Computed values

| formula | case | theory | remark | Δns in the atomic sphere relative to the same atom without the defect |
|---|---|---|---|---|
| amorphous InGaZnO4 quenched at 270 K/ps | Ga atom (with a share of the trapped electrons; neighbours O at 1.90, 1.95 and 1.97 Å; nearest metal In at 2.76 Å; 1.08 Å from the defect) at an O vacancy (charge 0; the missing O was bonded to 2 In and 1 Ga; nearest metals Ga at 1.1 Å, In at 2.0 Å, In at 3.0 Å, Zn at 3.2 Å and In at 3.6 Å) | DFT (r2SCAN) | a learned potential made the glass; includes a lasting rearrangement of the glass | 0.11 |